First-principles data

RPBE//rev-vdW-DF2 run on dissociation of adsorbed C₂H₂ into 2 adsorbed CH on Ru(10-11) (remark: not checked against measurements) finished: reaction energy with each species adsorbed separately = -1.13 eV